Simulation summary

Formula  Symmetry  System  Functional  Result
ZnAlBO4  I-4  (001) plane strained biaxially by +1.6%  r2SCAN  energy relative to the unstrained cell 3.215 meV/atom; mean in-plane stress, positive in tension 3.209 GPa
hexagonal LiO  P6_3/mmc  (0001) plane strained biaxially by -0.8%  r2SCAN  energy relative to the unstrained cell 1.301 meV/atom; mean in-plane stress, positive in tension -2.080 GPa
ordered Sn0.25Si0.75  R-3m  (0001) plane strained biaxially by +3%, remaining dimensions unchanged  r2SCAN  energy relative to the unstrained cell 23.62 meV/atom; mean in-plane stress, positive in tension 4.997 GPa
ordered Mg0.4Cd0.6S0.8Se0.2  Imm2  (001) plane strained biaxially by -0.75%  BLYP  energy relative to the unstrained cell 0.495 meV/atom; mean in-plane stress, positive in tension -0.418 GPa
ordered Cs0.5KRb0.5AuP  Pm  (001) plane strained biaxially by +2%, remaining dimensions unchanged  r²SCAN+D3(BJ)  energy relative to the unstrained cell 3.513 meV/atom; mean in-plane stress, positive in tension 0.887 GPa
K3Ta2BiO9  P-3m1  (0001) plane strained biaxially by +2.25%, remaining dimensions unchanged  MACE-MPA-0 (machine-learned potential)  energy relative to the unstrained cell 13.65 meV/atom; mean in-plane stress, positive in tension 6.581 GPa
2H-WSe2  -  under +2.25% shear between [1-100] and [11-20]  rVV10  energy relative to the unstrained cell 2.334 meV/atom; shear stress 1.555 GPa
ordered Sn0.1Ge0.3Si0.6  R3m  (0001) plane strained biaxially by +2.4%  MACE-MPA-0 (machine-learned potential)  energy relative to the unstrained cell 11.66 meV/atom; mean in-plane stress, positive in tension 3.325 GPa
9R-BaRuO3  -  -3.6% axial strain along [11-20] at fixed cross-section  PET-OMat-S (machine-learned potential)  energy relative to the unstrained cell 10.39 meV/atom; uniaxial stress, positive in tension -6.869 GPa
In2AlBN4  I-4  under uniaxial strain of -1% in the [110] direction  PET-OMat-S (machine-learned potential)  energy relative to the unstrained cell 0.869 meV/atom; uniaxial stress, positive in tension -2.533 GPa
ordered InAs0.8Sb0.2  I-4m2  under uniaxial strain of +1.6% in the [001] direction  WC  energy relative to the unstrained cell 1.086 meV/atom; uniaxial stress, positive in tension 0.740 GPa
GaSnSe3  P-31m  (0001) plane strained biaxially by -0.75%  r²SCAN+rVV10  energy relative to the unstrained cell 1.303 meV/atom; mean in-plane stress, positive in tension -1.063 GPa